DFT results

With r2SCAN, we obtain for V₆Cr₄MoIn (Immm) an average distance from Mo to its 8 nearest neighbors of 2.602 Å.
Calculations on V₄CrMo₄ (C2/m) with r2SCAN yield an average distance from Mo to its 8 nearest neighbors of 2.631 Å and an average distance from Cr to its 8 nearest neighbors of 2.612 Å.
Calculations on NbMoW₁₂Al₂ (C2/m) with r2SCAN yield an average distance from Mo to its 8 nearest neighbors of 2.714 Å and an average distance from Nb to its 8 nearest neighbors of 2.732 Å.